DFT results

formula; symmetry; functional; conduction-band effective mass [m_0]
Al2GaO6Sc; Pm; PBEsol; 0.41
KLaS4Si; P2_1/m; BLYP+D3(BJ); 1.94